Simulation summary

HSE06+D3 run on Ca(OH)Cl (space group P6_3mc) finished: magnetic moment = 0.00 μ_B/atom
r²SCAN run on Mg2ZrO4 (space group C2/m) finished: magnetic moment = 0.00 μ_B/atom
r²SCAN run on Ca8Ni (space group Fm-3m) (remark: the magnetic order is undecided) finished: magnetic moment = 0.05 μ_B/atom
r²SCAN run on KPd4F12 (space group Im-3) finished: magnetic moment = 0.00 μ_B/atom
vdW-DF-cx run on PbSb2Te4 (space group R-3m) finished: magnetic moment = 0.00 μ_B/atom
HSE06 run on stannite CuZn2InS4 finished: magnetic moment = 0.00 μ_B/atom
r²SCAN run on kesterite Cu2ZnSnSe4 finished: magnetic moment = 0.00 μ_B/atom
r²SCAN run on ordered Hf0.5Zr0.5Tc (space group Fm-3m) finished: magnetic moment = 0.00 μ_B/atom
r²SCAN run on BaAu3Bi3 (space group Pmmn) finished: magnetic moment = 0.00 μ_B/atom
r²SCAN run on Ca3Ag2In9 (space group Immm) finished: magnetic moment = 0.00 μ_B/atom
r²SCAN run on YCo2Ge2 (space group I4/mmm) finished: magnetic moment = 0.00 μ_B/atom
GGA-PBEsol run on Zr6FeBi2 (space group P-62m) finished: magnetic moment = 0.00 μ_B/atom
r²SCAN run on HfNi2B2 (space group C2/c) finished: magnetic moment = 0.00 μ_B/atom
r²SCAN run on In6Se7 (space group P2_1/m) finished: magnetic moment = 0.00 μ_B/atom
r2SCAN+rVV10 run on Sc2GeO5 (space group C2/c) finished: magnetic moment = 0.00 μ_B/atom
HSE06 run on HfTe4 (space group P4/mcc) finished: magnetic moment = 0.00 μ_B/atom
r2SCAN+U run on CaV3O8 (space group P-1) finished: magnetic moment = 0.00 μ_B/atom
r²SCAN run on LiCa2CuN2 (space group P4_2/mnm) finished: magnetic moment = 0.00 μ_B/atom
r²SCAN run on ZnGeAsP (space group I2_12_12_1) finished: magnetic moment = 0.00 μ_B/atom
HSE06 run on monoclinic HfO2 (space group P21/c) finished: magnetic moment = 0.00 μ_B/atom
r²SCAN run on Ti3GeN (space group Cmcm) finished: magnetic moment = 0.00 μ_B/atom
LDA run on PaIn (space group P4/mmm) finished: magnetic moment = 0.00 μ_B/atom
r2SCANh run on chalcopyrite MgSiP2 finished: magnetic moment = 0.00 μ_B/atom
r2SCAN+U run on Fe(SeO3)F (space group P2_1/c) finished: magnetic moment = 0.00 μ_B/atom
rev-vdW-DF2 run on Li5PSe4Cl2 (space group Cm) finished: magnetic moment = 0.00 μ_B/atom
r2SCANh run on Bi2CuFeO6 (space group P2_1/c) finished: magnetic moment = 0.30 μ_B/atom
r²SCAN run on Ca4CdIn3 (space group I4/mmm) finished: magnetic moment = 0.00 μ_B/atom
r²SCAN run on WFe2 (space group P63/mmc) finished: magnetic moment = 1.73 μ_B/atom
r²SCAN run on YPdTl (space group P-62m) finished: magnetic moment = 0.00 μ_B/atom
r²SCAN run on BaSrPtZn (space group Amm2) finished: magnetic moment = 0.00 μ_B/atom
r2SCAN+U+rVV10 run on KCu3P3O8F6 (space group C2/c) (remark: the magnetic order is undecided) finished: magnetic moment = 0.14 μ_B/atom
rev-vdW-DF2 run on rhombohedral Bi2Se3 (space group R-3m) finished: magnetic moment = 0.00 μ_B/atom